* Al$_5$NP$_4$ (space group Imm2): r²SCAN+rVV10 volume 18 Å³ per atom
* ordered In$_{0.25}$Al$_{0.75}$P$_{0.5}$Sb$_{0.25}$As$_{0.25}$ (space group Amm2), at 3 GPa: DFT (r2SCAN) longest distance from In to its first shell of neighbours 2.667 Å, change in volume -3.872 %
* MoCu3 (space group P63/mmc): AM05 volume 12 Å³ per atom
* YIn$_3$Sb$_2$Se$_6$ (space group Cm): DFT-PBEsol bulk modulus 35 GPa
* ZnTi (space group P4/mmm): OFR2 calculated band gap 0.0 eV
* Zn$_3$S$_2$Se (space group I-4m2), -1% biaxial strain in the (100) plane: DFT-PBEsol calculated smallest direct gap 1.710 eV
* Cd$_2$AgSc (space group Fm-3m), +0.8% biaxial strain in the (111) plane: hybrid DFT (HSE06) density of states within about 0.2 eV of the Fermi level 0.406 states/eV per atom, mean Fermi velocity 6.600 10⁵ m/s, energy relative to the unstrained cell 1.299 meV/atom, mean in-plane stress, positive in tension 1.305 GPa
* ZnRu$_2$Sc$_3$ (space group P4/mmm): PET-OMat-S (machine-learned potential) bulk modulus 102 GPa
* ordered Mg$_{0.5}$Cd$_{0.5}$SiP$_2$ (space group I-4): DFT-PBEsol mean electronic relative permittivity 9.947, long-wavelength refractive index (mean over directions) 3.154
* ordered LiGaSe$_{0.5}$Te$_{1.5}$ (space group C2): DFT (LDA) volume 27 Å³ per atom
* Cd$_4$PbSe$_5$ (space group Imm2): GLLB-SC mean electron effective mass 0.63 electron masses
* ordered Mg$_{0.5}$Zn$_{0.5}$Pd (space group P4/mmm): DFT-PBEsol bulk modulus 130 GPa